the intermediate in the aqueous cleavage of the Zn-O bond of Zn(OH)(H2O)2-OSn(OH)3 (a cluster model of an oxide of In, Ga, Zn or Sn, such as IGZO or ITO) by H3PO4 (3 further explicit waters, etchant at 1 mol/L, a path on which the metal first binds the new group; at this point: with the bond whole and a new group other than water on the metal) was studied in B3LYP-D4/C-PCM, where its r(Zn–O_leaving) equals 2.121 angstrom.
the first transition state in the aqueous cleavage of the Zn-O bond of Zn(OH)(H2O)2-OZn(OH)(H2O)2 (a cluster model of an oxide of In, Ga, Zn or Sn, such as IGZO or ITO) by HCl (3 further explicit waters, etchant at 1 mol/L, its parts already together, a path on which the metal first binds the new group; at this point: Zn-Cl forms and Zn-O breaks) was studied in B3LYP-D4/C-PCM, where its r(Zn–O_leaving) equals 1.998 angstrom, its modulus of the imaginary frequency ω$_i$ equals 82 cm^-1, its forming Zn–Cl bond distance equals 2.917 angstrom and its ∠(incoming group···central atom–leaving group) equals 101 °.